DFT results

InGaZnO4 quenched into the amorphous state at 270 K ps⁻¹, O atom (bonded to 2 In and 1 Zn; 3.24 Å from the defect) at interstitial H (charge -1; as H on metal; nearest metals Zn at 1.6 Å, In at 2.1 Å, Ga at 2.3 Å, Ga at 2.9 Å and Ga at 3.0 Å); DFT-r2SCAN (remark: not checked against measurements; a learned potential made the glass; usually not the lowest form at this charge; without the cell's charged background, about 0.2 eV higher per unit of positive charge; with the core hole its sign may differ); O 1s XPS binding energy shift (initial-state approximation) referenced to the mean of all O sites in the defect-free film: -0.13 eV; initial-state chemical shift of the O 1s XPS binding energy from the same atom's defect-free value: -0.11 eV